Simulation summary

Q: What does MS-B86bl give for Zr3Ti2Pt in Cmmm, no. 65 (remark: doubtful: it includes the strain energy of another functional's geometry)?
A: The ΔE_mix vs. Cmmm Ti5Pt and Cmmm Zr5Pt is 15.95 meV atom⁻¹.